Computed values

r²SCAN gives FePdSn₂Ta₂ (I4̄2d) an elastic stiffness constant C11 of 271 GPa, an elastic stiffness constant C12 of 123 GPa, an elastic stiffness constant C13 of 117 GPa, an elastic stiffness constant C33 of 280 GPa, an elastic stiffness constant C44 of 78.4 GPa and an elastic stiffness constant C66 of 72.9 GPa.